{"compound": "Rb2HfSe3", "space_group": "No. 63", "method": "r²SCAN+rVV10", "computed energy band gap [eV]": 1.81}
{"compound": "wolframite-type magnesium tungstate", "space_group": "No. 13", "system": "neutral W vacancy, W-rich", "method": "r2SCAN", "E_form [eV]": 14.23}
{"compound": "Ga2SiSe", "space_group": "No. 122", "method": "HSE06", "computed smallest direct band-gap energy Eg,dir [eV]": 1.91, "computed energy gap including spin-orbit interaction [eV]": 1.69}
{"compound": "Nb5In2", "space_group": "No. 139", "method": "r2SCAN", "ΔHf [eV/atom]": -0.07}